DFT results

crystal; space group; case; functional; remark; result
WMo₃Se₃S₃Te₂; Pm; under biaxial strain of +1.5% in the (001) plane; PBE+D3(BJ); -; "direction-averaged hole mass m_h (harmonic mean) 0.916 m₀; elastic strain energy 5.768 meV per atom; average in-plane stress (σ_xx + σ_yy)/2 (tensile > 0) 3.139 GPa"
YLuAl₂O₆; Pmma; -; HSE06@PBE; -; calculated minimum direct band gap 6.352 eV
FeIrPtNi; P2/m; -; PBE; not the ground state; "mean density of states in a window of roughly ±0.2 eV centred on E_F 1.071 states/eV per atom; average v_F 3.426 10⁵ m/s; spin polarisation near the Fermi level -27.46 %; largest local spin magnetic moment μ_spin 2.835 Bohr magnetons"
V₂O₅ (vanadium(V) oxide); -; freestanding sheet, uniaxial strain of -1.5% parallel to the shortest primitive vector; HSE06; -; calculated minimum direct band gap 3.975 eV